L12 PtNi3 (111), 6.3 Å thin film / MEAM (force field) / surface formation energy 1.61 J/m2
TaTi3Si4 [Pmmm], neutral Ti monovacancy (site 3 of 3), 32 atoms per supercell, pure elements as reference / GGA-PBE (remark: doubtful: it includes the strain energy of another functional's geometry) / formation enthalpy 1.75 eV
MgIr2Si [Fm-3m] / r2SCAN meta-GGA / ΔHf -0.61 eV per atom
LiMg2Ag3 [P-3m1] / GGA-PBE / longitudinal sound speed in the polycrystalline material 3.711 km/s / shear sound speed (polycrystalline) 1.773 km/s / Debye temperature (elastic) 227.3 K
quartz (silicon dioxide) [P3_121], (0001) facet, 5.5 Å thin film / PW91 (remark: doubtful: it includes the strain energy of another functional's geometry) / surface formation energy 2.29 J/m2; vs experimental value: SiO2 (quartz, P3121): mean surface energy = 0.78 J/m² (powder)
In4Ga3AlN8 [Cm], Cd-on-In substitution (site 2 of 4), 1 of 8 replaced / PBEsol+D3(BJ) (remark: doubtful) / total spin magnetic moment of the cell 0.000 μB / maximum local spin moment 0.000 μB
IGZO (InGaZnO4) [R3m], F-on-O substitution (next to 1 Ga and 3 Zn), 1 of 16 replaced / GGA-PBE / lattice constant a 3.375 Å / length of lattice vector c 26.52 Å / ⟨d⟩ from the doped site to its 4 NNs 2.212 Å / volume change per atom 2.283 %
AgPS3 (110) [C2/m], 11.3 Å thin film / PBE+D3 / calculated bandgap 1.50 eV
Nd2NiO4 [I4/mmm], N-on-O substitution (4-fold site), doped with 12.5% nitrogen / GGA-PBEsol / lattice constant a 3.822 Å / length of lattice vector c 11.85 Å / ⟨d⟩ from the doped site to its 4 NNs 2.253 Å / volume change per atom -0.414 %
Cd6S5Se [P3m1] / GGA-PBEsol / ΔHf -0.61 eV per atom
Cd4HgS5 [Cm], neutral S monovacancy (site 3 of 5), 30-atom supercell / GGA-PBE / mean outward relaxation of the nearest neighbours around the defect -0.174 Å / maximum atomic displacement in the host lattice 1.326 Å
Hf2Zr3S10, P-on-S substitution (site 2 of 5) in a sheet, 1 of 20 replaced / r2SCAN meta-GGA (remark: doubtful) / total spin magnetic moment of the cell 0.333 μB / maximum local spin moment 0.069 μB
GeSi5N8 [I-4] / HSE06+D3(BJ) / calculated maximum bandgap in the neighbourhood of the Fermi energy 5.131 eV / calculated E_gap (HOMO-LUMO) 5.131 eV
2H-CuGaO2 [P63/mmc], (11-20) surface, 7.4 Å film / MACE-MPA-0 (machine-learned potential) / surface formation energy 0.91 J/m2
germanium phosphide (GeP), Si-on-Ge substitution (site 3 of 3) in a sheet, 1 of 18 replaced / PBE+D3 / calculated maximum bandgap in the neighbourhood of the Fermi energy 1.699 eV / calculated E_gap (HOMO-LUMO) 1.699 eV
HfN [P63/mmc], (10-10) surface, 8.1 Å film / r2SCAN meta-GGA / DOS near EF (about ±0.2 eV) 0.290 states/eV per atom